| crystal | symmetry | case | functional | remark | defect formation enthalpy ΔH_f [eV] |
|---|---|---|---|---|---|
| CaMg14Zr | P4/mmm | neutral Ca-on-Mg antisite (site 4 of 5), 32-atom cell, from the pure elements | HSE06 | doubtful: it includes the strain energy of another functional's geometry | 0.41 |
| trigonal TaNb3V2C3 | P3m1 | neutral vanadium vacancy (site 1 of 2), 36 atoms per supercell, pure elements as reference | PBEsol | - | 4.48 |